Computed values

crystal & space group & case & method & electron affinity [eV] \\
\hline
rhombohedral sodium hexachlorozirconate (Na2ZrCl6) & R-3 & ultrathin sheet, 2 layers & HSEsol & 4.0 \\